Formula & Case & Method & Remark & Result \\
\hline
Ru(0001)-(2×2)-O (0.25 ML, hcp sites) & inhibitor layer of (dimethylamino)trimethylsilane (bound by SiMe3(NMe2) → SiC3H9* + C2H6N*), in-plane cell area 1.76 nm² & optB88-vdW//r2SCAN+rVV10 & r2SCAN+rVV10 missed its lab check on layers' densities and losses & reaction energy per additional molecule on increasing the coverage from 0 to 0.6 nm⁻² -2.05 eV; reaction energy per additional molecule on increasing the coverage from 0.6 to 1.1 nm⁻² -1.98 eV; reaction energy per additional molecule on increasing the coverage from 1.1 to 1.7 nm⁻² -1.07 eV \\
α-quartz SiO2(0001) with 9.7 geminal silanols per nm² & ordered monolayer of the silanetriol C2H8O3Si (O-H* + R-Si(OH)3 → O-Si(OH)2R* + H2O, R = ethyl) & r2SCAN+rVV10 on rev-vdW-DF2 geometries & not checked against measurements; the silanes aren't cross-linked; a small difference, which magnifies errors & reaction energy per additional molecule as coverage goes from 3.25 to 4.87 nm⁻² (negative if favourable) -0.6 eV \\